DFT results

short-circuited Al(111)/wurtzite Al0.67Sc0.33N(0001)/Al(111) capacitor, 8 cation planes thick, ordered alloy with zigzag chains of the rarer cation, fcc Al strained to fit the film, abrupt single-domain model, polarized from bottom to top, with one N moved from the film's outermost layer into the electrode at the top interface, one per 55 Å², neutral cell by PBEsol with a finer k-mesh on r²SCAN+rVV10 geometries (remark: not checked against measurements; an electrode reconstructed) → energy to move that N into the electrode 2.47 eV
capacitor stack at 0 V (film: wurtzite Al0.67Sc0.33N (0001), both electrodes: Ru (0001)), 8 cation planes thick, ordered alloy with zigzag chains of the rarer cation, hcp Ru strained to fit the film, abrupt single-domain model, polarized from bottom to top, with one N moved from the film's outermost layer into the electrode at the bottom interface, one per 83 Å², neutral cell by RPBE on r²SCAN+rVV10 geometries (remark: not checked against measurements) → energy to move that N into the electrode 3.12 eV